Simulation summary

- InGaZnO4 in a low-density amorphous state at 5.53 g/cm³, In atom (neighbours O at 2.09, 2.10, 2.10, 2.20 and 2.24 Å; nearest metal In at 3.12 Å; 5.58 Å from the defect) at an O vacancy with one H 2.6 Å away (charge 0; as H on metal; the missing O was bonded to 1 Ga and 3 Zn; the metals nearest to the vacant site are Ga at 2.0 Å, Zn at 2.3 Å, Zn at 2.6 Å, Zn at 2.8 Å and Zn at 3.3 Å): LAK on r2SCAN geometries (remark: a learned potential made the glass; the structure isn't a minimum in HSE06; it may ionize in a larger cell; this form is never the stable one in HSE06) s contribution to the local spin moment in the PAW sphere 0.003 electrons, l = 1 projected spin population in the atom's PAW augmentation sphere 0.001 electrons, nd↑ − nd↓ in the atom's PAW sphere 0.000 electrons
- amorphous Ga-Zn oxide (Ga:Zn = 1:2), Zn atom (neighbours O at 1.93, 1.98 and 2.02 Å; H at 1.69 Å; nearest metal Zn at 2.86 Å; 1.69 Å from the defect) at an O vacancy holding one H (charge 0; as H on metal; the missing O was bonded to 1 Ga and 2 Zn; nearest metals Zn at 1.2 Å, Ga at 1.7 Å, Zn at 2.5 Å, Zn at 3.3 Å and Ga at 3.4 Å): r2SCAN (remark: a learned potential made the glass; it may ionize in a larger cell; this form is never the stable one in HSE06) s contribution to the local spin moment in the PAW sphere 0.017 electrons, l = 1 projected spin population in the atom's PAW augmentation sphere 0.028 electrons, nd↑ − nd↓ in the atom's PAW sphere 0.014 electrons
- a-In-Zn-O (cation ratio In:Zn = 5:1), O atom (neighbours In at 2.15 Å (which has 6 O), In at 2.18 Å (4 O), In at 2.20 Å (5 O), In at 2.22 Å (6 O); 3.3 Å from the defect) at an O vacancy with one H 2.5 Å away (charge 0; as H on metal; the missing O was bonded to 3 In and 1 Zn; the metals nearest to the vacant site are In at 2.0 Å, In at 2.4 Å, In at 2.5 Å, In at 2.5 Å and Zn at 3.7 Å): r2SCAN (remark: a learned potential made the glass; it may ionize in a larger cell; this form is never the stable one in HSE06) s contribution to the local spin moment in the PAW sphere 0.005 electrons, l = 1 projected spin population in the atom's PAW augmentation sphere 0.041 electrons
- amorphous In-Ga oxide (In:Ga = 1:5), Ga atom (neighbours O at 1.85, 1.85 and 1.85 Å; nearest metal Ga at 2.78 Å; 1.99 Å from the defect) with the most spin in its sphere at an O vacancy (charge +1; the missing O was bonded to 3 Ga; nearest metals Ga at 1.9 Å, Ga at 2.0 Å, Ga at 2.4 Å, Ga at 2.9 Å and In at 3.7 Å): r2SCAN (remark: a learned potential made the glass; this form is never the stable one in HSE06) s contribution to the local spin moment in the PAW sphere 0.068 electrons, l = 1 projected spin population in the atom's PAW augmentation sphere 0.085 electrons, nd↑ − nd↓ in the atom's PAW sphere 0.008 electrons
- non-crystalline Ga2O3, Ga atom (neighbours O at 1.83, 1.85, 1.85 and 1.88 Å; nearest metal Ga at 2.82 Å; 5.21 Å from the defect) at an O vacancy holding one H (charge 0; as H on metal; the missing O was bonded to 3 Ga; nearest metals Ga at 1.8 Å, Ga at 2.3 Å, Ga at 2.8 Å, Ga at 3.1 Å and Ga at 3.6 Å): HSE06 on r2SCAN geometries (remark: a learned potential made the glass; this form is never the stable one in HSE06) s contribution to the local spin moment in the PAW sphere 0.002 electrons, l = 1 projected spin population in the atom's PAW augmentation sphere 0.001 electrons, nd↑ − nd↓ in the atom's PAW sphere 0.003 electrons
- In-Ga-Zn oxide (amorphous, 4:2:3 metal atomic ratio), O atom (neighbours Ga at 1.84 Å (which has 3 O), In at 2.17 Å (6 O), In at 2.19 Å (6 O), Zn at 2.49 Å (5 O); 2.72 Å from the defect) at an O vacancy holding one H (charge 0; as H on metal; the missing O was bonded to 1 In, 1 Ga and 2 Zn; nearest metals Zn at 1.8 Å, Ga at 1.9 Å, Zn at 2.1 Å, In at 2.6 Å and Zn at 3.3 Å): HSE06 on r2SCAN geometries (remark: a learned potential made the glass; it may ionize in a larger cell; this form is never the stable one in HSE06) s contribution to the local spin moment in the PAW sphere 0.009 electrons, l = 1 projected spin population in the atom's PAW augmentation sphere 0.036 electrons
- a-Ga-Zn-O (cation ratio Ga:Zn = 2:1), Ga atom (neighbours O at 1.89, 1.90, 1.92 and 2.31 Å; nearest metal Ga at 2.70 Å; 2.25 Å from the defect) with the most spin in its sphere at an O vacancy holding one H (charge 0; as H on metal; the missing O was bonded to 2 Ga and 1 Zn; nearest metals Zn at 1.7 Å, Ga at 1.8 Å, Ga at 2.2 Å, Zn at 3.8 Å and Zn at 3.8 Å): HSE06 on r2SCAN geometries (remark: a learned potential made the glass; the structure isn't a minimum in HSE06; it may ionize in a larger cell; this form is never the stable one in HSE06) s contribution to the local spin moment in the PAW sphere 0.173 electrons, l = 1 projected spin population in the atom's PAW augmentation sphere 0.111 electrons, nd↑ − nd↓ in the atom's PAW sphere 0.004 electrons
- In-Ga-Zn oxide (amorphous, 3:2:1 metal atomic ratio), In atom (neighbours O at 2.05, 2.22, 2.29, 2.36, 2.42 and 2.51 Å; nearest metal Zn at 3.04 Å; 2.57 Å from the defect) with the most spin in its sphere at an O vacancy holding one H (charge 0; as H on metal; the missing O was bonded to 4 In; nearest metals In at 2.1 Å, In at 2.1 Å, In at 2.1 Å, In at 2.6 Å and In at 2.9 Å): HSE06 on r2SCAN geometries (remark: a learned potential made the glass; it may ionize in a larger cell; this form is never the stable one in HSE06) s contribution to the local spin moment in the PAW sphere 0.103 electrons, l = 1 projected spin population in the atom's PAW augmentation sphere 0.054 electrons, nd↑ − nd↓ in the atom's PAW sphere 0.009 electrons
- amorphous In-Ga oxide (In:Ga = 3:1), In atom (neighbours O at 2.07, 2.09, 2.11, 2.13 and 2.36 Å; nearest metal In at 3.26 Å; 1.96 Å from the defect) at an O vacancy with one H 3.2 Å away (charge 0; as H on metal; the missing O was bonded to 4 In; the metals nearest to the vacant site are In at 1.9 Å, In at 2.0 Å, In at 2.4 Å, In at 3.8 Å and In at 3.8 Å): r2SCAN (remark: a learned potential made the glass; it may ionize in a larger cell; this form is never the stable one in HSE06) s contribution to the local spin moment in the PAW sphere 0.015 electrons, l = 1 projected spin population in the atom's PAW augmentation sphere 0.012 electrons, nd↑ − nd↓ in the atom's PAW sphere 0.006 electrons
- amorphous In-Ga-Zn oxide (In:Ga:Zn = 3:1:2), H atom (neighbours Ga at 1.65 Å (which has 4 O), In at 2.38 Å (3 O); nearest O at 2.71 and 2.73 Å) at an O vacancy holding one H (charge 0; as H on metal; the missing O was bonded to 2 In and 1 Ga; nearest metals Ga at 1.8 Å, In at 2.4 Å, In at 2.5 Å, Ga at 3.1 Å and Zn at 3.2 Å): HSE06 on r2SCAN geometries (remark: a learned potential made the glass; it may ionize in a larger cell; this form is never the stable one in HSE06) s contribution to the local spin moment in the PAW sphere 0.023 electrons
- In-Ga-Zn oxide (amorphous, 4:1:1 metal atomic ratio), In atom (neighbours O at 2.04, 2.09, 2.12, 2.16 and 2.37 Å; nearest metal In at 2.98 Å; 2.83 Å from the defect) at an O vacancy holding one H (charge 0; as H on metal; the missing O was bonded to 3 In; nearest metals In at 1.9 Å, In at 2.3 Å, In at 2.8 Å, In at 3.1 Å and Ga at 3.1 Å): HSE06 on r2SCAN geometries (remark: a learned potential made the glass; the structure isn't a minimum in HSE06; this form is never the stable one in HSE06) s contribution to the local spin moment in the PAW sphere 0.004 electrons, l = 1 projected spin population in the atom's PAW augmentation sphere 0.003 electrons, nd↑ − nd↓ in the atom's PAW sphere 0.001 electrons
- a-Ga-Zn-O (cation ratio Ga:Zn = 5:1), Ga atom (neighbours O at 1.81, 1.87, 1.90 and 1.97 Å; H at 1.78 Å; nearest metal Ga at 2.66 Å; 1.78 Å from the defect) at an O vacancy holding one H (charge 0; as H on metal; the missing O was bonded to 3 Ga; nearest metals Ga at 1.6 Å, Ga at 1.7 Å, Ga at 2.3 Å, Ga at 3.3 Å and Ga at 3.4 Å): HSE06 on r2SCAN geometries (remark: a learned potential made the glass; this form is never the stable one in HSE06) s contribution to the local spin moment in the PAW sphere 0.014 electrons, l = 1 projected spin population in the atom's PAW augmentation sphere 0.028 electrons, nd↑ − nd↓ in the atom's PAW sphere 0.016 electrons
- a-In-Ga-O (cation ratio In:Ga = 1:1), H atom (neighbours In at 1.89 Å (which has 4 O), In at 1.99 Å (5 O); nearest O at 2.59 and 2.83 Å) at an O vacancy holding one H (charge 0; as H on metal; the missing O was bonded to 2 In and 1 Ga; nearest metals Ga at 2.0 Å, In at 2.0 Å, In at 2.1 Å, In at 3.7 Å and Ga at 3.7 Å): LAK on r2SCAN geometries (remark: a learned potential made the glass; it may ionize in a larger cell; this form is never the stable one in HSE06) s contribution to the local spin moment in the PAW sphere 0.032 electrons
- In-Ga-Zn oxide (amorphous, 3:1:1 metal atomic ratio), Ga atom (neighbours O at 1.84, 1.85 and 1.92 Å; nearest metal In at 2.98 Å; 1.63 Å from the defect) with the most spin in its sphere at an O vacancy with one H 2.9 Å away (charge 0; as H on metal; the missing O was bonded to 2 In, 1 Ga and 1 Zn; the metals nearest to the vacant site are Ga at 1.6 Å, In at 2.2 Å, In at 2.3 Å, Zn at 2.4 Å and Ga at 3.2 Å): HSE06 on r2SCAN geometries (remark: a learned potential made the glass; the structure isn't a minimum in HSE06; it may ionize in a larger cell; this form is never the stable one in HSE06) s contribution to the local spin moment in the PAW sphere 0.131 electrons, l = 1 projected spin population in the atom's PAW augmentation sphere 0.115 electrons, nd↑ − nd↓ in the atom's PAW sphere 0.004 electrons
- In-Ga-Zn oxide (amorphous, 10:1:1 metal atomic ratio), In atom (neighbours O at 2.10, 2.17, 2.24 and 2.35 Å; nearest metal In at 3.16 Å; 2.08 Å from the defect) with the most spin in its sphere at an O vacancy holding one H (charge 0; as H on metal; the missing O was bonded to 2 In and 1 Ga; nearest metals In at 2.1 Å, Ga at 2.2 Å, In at 2.4 Å, Zn at 3.8 Å and In at 3.9 Å): LAK on r2SCAN geometries (remark: a learned potential made the glass; it may ionize in a larger cell; this form is never the stable one in HSE06) s contribution to the local spin moment in the PAW sphere 0.171 electrons, l = 1 projected spin population in the atom's PAW augmentation sphere 0.084 electrons, nd↑ − nd↓ in the atom's PAW sphere -0.004 electrons
- In-Ga-Zn oxide (amorphous, 1:1:2 metal atomic ratio), H atom (neighbours Zn at 1.61 Å (which has 3 O), Zn at 2.21 Å (4 O), In at 2.34 Å (6 O); nearest O at 2.34 and 2.52 Å) at an O vacancy with one H 4.3 Å away (charge 0; as H on metal; the missing O was bonded to 2 In and 2 Zn; the metals nearest to the vacant site are Zn at 1.9 Å, In at 2.1 Å, Zn at 2.2 Å, Zn at 2.6 Å and Zn at 3.2 Å): LAK on r2SCAN geometries (remark: a learned potential made the glass; it may ionize in a larger cell; this form is never the stable one in HSE06) s contribution to the local spin moment in the PAW sphere 0.007 electrons
- In-Ga-Zn oxide (amorphous, 2:1:2 metal atomic ratio), In atom (neighbours O at 2.03, 2.06, 2.18, 2.19 and 2.58 Å; nearest metal In at 3.18 Å; 2.13 Å from the defect) at an O vacancy with one H 3.6 Å away (charge 0; as H on metal; the missing O was bonded to 1 In, 1 Ga and 1 Zn; the metals nearest to the vacant site are In at 1.9 Å, In at 2.0 Å, In at 2.1 Å, In at 3.3 Å and In at 3.8 Å): HSE06 on r2SCAN geometries (remark: a learned potential made the glass; this form is never the stable one in HSE06) s contribution to the local spin moment in the PAW sphere 0.007 electrons, l = 1 projected spin population in the atom's PAW augmentation sphere 0.006 electrons, nd↑ − nd↓ in the atom's PAW sphere 0.003 electrons
- a-Ga-Zn-O (cation ratio Ga:Zn = 1:1), Ga atom (neighbours O at 1.84, 1.84, 1.85 and 1.85 Å; nearest metal Zn at 2.89 Å; 4.41 Å from the defect) at an O vacancy holding one H (charge 0; as H on metal; the missing O was bonded to 1 Ga and 3 Zn; nearest metals Zn at 1.7 Å, Zn at 2.0 Å, Ga at 2.2 Å, Zn at 2.7 Å and Zn at 3.0 Å): r2SCAN (remark: a learned potential made the glass; it may ionize in a larger cell; this form is never the stable one in HSE06) s contribution to the local spin moment in the PAW sphere 0.004 electrons, l = 1 projected spin population in the atom's PAW augmentation sphere 0.002 electrons, nd↑ − nd↓ in the atom's PAW sphere 0.001 electrons
- In-Ga-Zn oxide (amorphous, 1:1:4 metal atomic ratio), In atom (neighbours O at 2.06, 2.11, 2.13, 2.25, 2.29 and 2.62 Å; nearest metal Ga at 2.92 Å; 5.06 Å from the defect) at an O vacancy holding one H (charge 0; as H on metal; the missing O was bonded to 2 Ga and 2 Zn; nearest metals Ga at 1.8 Å, Zn at 1.8 Å, Zn at 2.5 Å, Ga at 2.6 Å and Zn at 3.3 Å): LAK on r2SCAN geometries (remark: a learned potential made the glass; it may ionize in a larger cell; this form is never the stable one in HSE06) s contribution to the local spin moment in the PAW sphere 0.003 electrons, l = 1 projected spin population in the atom's PAW augmentation sphere 0.001 electrons, nd↑ − nd↓ in the atom's PAW sphere 0.000 electrons
- In-Ga-Zn oxide (amorphous, 1:2:1 metal atomic ratio), H atom (no metal; nearest O at 2.42 and 2.93 Å; H at 0.748 Å) at an O vacancy with two H 2.4 and 2.7 Å away (charge +1; as H2; the missing O was bonded to 1 In, 1 Ga and 1 Zn; the metals nearest to the vacant site are Ga at 2.0 Å, Zn at 2.0 Å, In at 2.9 Å, Ga at 3.1 Å and Ga at 3.2 Å): LAK on r2SCAN geometries (remark: a learned potential made the glass; this form is never the stable one in HSE06) s contribution to the local spin moment in the PAW sphere 0.001 electrons
- amorphous In-Ga-Zn oxide (In:Ga:Zn = 1:4:1), O atom (neighbours Ga at 1.91 Å (which has 5 O), Ga at 1.98 Å (4 O), Ga at 1.99 Å (6 O), Zn at 2.31 Å (5 O); 2.92 Å from the defect) at an O vacancy holding one H (charge 0; as H on metal; the missing O was bonded to 2 Ga; nearest metals Ga at 1.7 Å, Ga at 2.1 Å, Ga at 2.7 Å, Zn at 2.8 Å and Zn at 3.1 Å): LAK on r2SCAN geometries (remark: a learned potential made the glass; it may ionize in a larger cell; this form is never the stable one in HSE06) s contribution to the local spin moment in the PAW sphere 0.006 electrons, l = 1 projected spin population in the atom's PAW augmentation sphere 0.053 electrons
- amorphous Ga-Zn oxide (Ga:Zn = 1:5), Ga atom (neighbours O at 1.88, 1.88 and 1.91 Å; H at 2.15 Å; nearest metal Zn at 2.86 Å; 1.57 Å from the defect) with the most spin in its sphere at an O vacancy holding one H (charge 0; as H on metal; the missing O was bonded to 1 Ga and 2 Zn; nearest metals Ga at 1.6 Å, Zn at 1.9 Å, Zn at 1.9 Å, Zn at 2.9 Å and Ga at 3.2 Å): LAK on r2SCAN geometries (remark: a learned potential made the glass; it may ionize in a larger cell; this form is never the stable one in HSE06) s contribution to the local spin moment in the PAW sphere 0.093 electrons, l = 1 projected spin population in the atom's PAW augmentation sphere 0.077 electrons, nd↑ − nd↓ in the atom's PAW sphere 0.004 electrons
- a-In-Zn-O (cation ratio In:Zn = 2:1), In atom (neighbours O at 2.07, 2.18, 2.18, 2.20 and 2.32 Å; H at 2.00 Å; nearest metal In at 3.06 Å; 2.0 Å from the defect) at an O vacancy holding one H (charge 0; as H on metal; the missing O was bonded to 3 In; nearest metals In at 1.8 Å, In at 2.3 Å, In at 2.3 Å, Zn at 3.1 Å and In at 3.5 Å): HSE06 on r2SCAN geometries (remark: a learned potential made the glass; it may ionize in a larger cell; this form is never the stable one in HSE06) s contribution to the local spin moment in the PAW sphere 0.013 electrons, l = 1 projected spin population in the atom's PAW augmentation sphere 0.014 electrons, nd↑ − nd↓ in the atom's PAW sphere 0.010 electrons
- In-Ga-Zn oxide (amorphous, 2:3:1 metal atomic ratio), In atom (neighbours O at 2.04, 2.09, 2.09 and 2.20 Å; H at 2.08 Å; nearest metal In at 3.16 Å; 2.08 Å from the defect) at an O vacancy holding one H (charge 0; as H on metal; the missing O was bonded to 3 In; nearest metals In at 2.0 Å, In at 2.1 Å, Ga at 2.4 Å, In at 2.6 Å and Ga at 3.1 Å): HSE06 on r2SCAN geometries (remark: a learned potential made the glass; it may ionize in a larger cell; this form is never the stable one in HSE06) s contribution to the local spin moment in the PAW sphere 0.003 electrons, l = 1 projected spin population in the atom's PAW augmentation sphere 0.002 electrons, nd↑ − nd↓ in the atom's PAW sphere 0.001 electrons